compound, space group, system, method, remark, result
In₂YBa, P4/mmm, "neutral barium vacancy (V_Ba), 32-atom host supercell, chemical potentials taken from the elemental phases", PET-MAD-S 1.6 (machine-learned potential), -, formation energy 2.28 eV
Ba2AgO3, Immm, "Cl substituting for O (next to 2 Ag), 1 in 15", r²SCAN+D3(BJ), doubtful: it includes the strain energy of another functional's geometry, energy of substitution 1.28 eV
Al₅Ga₂P₇, R3m, "selenium dopant on a phosphorus site (Se_P) (site 5 of 7), 1 out of 21", DD-r²SCANH, doubtful, net spin magnetisation per cell 0.500 Bohr magnetons; largest local magnetic moment (spin contribution) 0.014 Bohr magnetons
VMoW₂Te₈, P3m1, "bismuth dopant on a tellurium site (Bi_Te) (site 3 of 8), 1 out of 24", r²SCAN+rVV10, -, net spin magnetisation per cell 4 Bohr magnetons; largest local magnetic moment (spin contribution) 1.548 Bohr magnetons
TiS, P6₃/mmc, "selenium dopant on a sulfur site (Se_S), Se doping level: 12.5%", DFT-r2SCAN, -, mean density of states in a window of roughly ±0.4 eV centred on EF 0.631 states/eV per atom
SnSc₃O, C2/m, -, DFT-HSE06, -, mean density of states in a window of roughly ±0.4 eV centred on EF 0.490 states/eV per atom
Zn₂IrGe, P6₃/mmc, -, DFT-HSE06, -, mean density of states in a window of roughly ±0.2 eV centred on EF 0.159 states/eV per atom
AuCaSrAsO₆, Cm, -, DFT-r2SCAN, -, average volume per atom 12.7 A^3/atom
NbPO₅, P4/nmm, "vanadium dopant on a niobium site, 1 out of 4", DFT-r2SCAN, doubtful, energy of substitution 2.25 eV
ZrVS₂Se₂, P3̄m1, -, TPSS, -, mean density of states in a window of roughly ±0.4 eV centred on EF 0.422 states/eV per atom; spin polarisation in the vicinity of the Fermi level 66.53 %; largest local magnetic moment (spin contribution) 1.211 Bohr magnetons
Sc2Rh4Cu2B, I4/mmm, "neutral Sc-on-Rh antisite, 36-atom cell, from the pure elements", r²SCAN+rVV10, -, formation energy 1.29 eV
CuAuBa₂, R3m, -, OFR2, doubtful: it includes the strain energy of another functional's geometry, ΔEf -0.38 eV/atom
Ni₂ZrLaGe₂, P3̄m1, -, DFT-PBEsol, without LO-TO splitting, maximum zone-center phonon frequency (no LO-TO splitting) 245 cm⁻¹
CrY₃Mg₂S₈, R3̄m, "neutral sulfur vacancy (V_S) (next to 1 Mg and 3 Y), 28 atoms/cell", r²SCAN+rVV10, -, net spin magnetisation per cell 6 Bohr magnetons; largest local magnetic moment (spin contribution) 2.962 Bohr magnetons
HfTiNi2Cu2In2, P-4m2, "Tl substituting for In (site 1 of 2), 1 in 8", DFT-r2SCAN, -, cell length a 4.390 Å; c-axis lattice parameter 6.224 Å; average bond length at the dopant site (8 nearest neighbors) 2.767 Å; ΔV_atom/V_atom 0.279 %
Sc₂Ba₂O₅, P4/mmm, "strontium dopant on a barium site (Sr_Ba) (8-fold site), 1 out of 8", DD-r²SCANH, -, calculated maximum gap around the Fermi energy 3.765 eV; calculated E_gap (HOMO-LUMO) 3.765 eV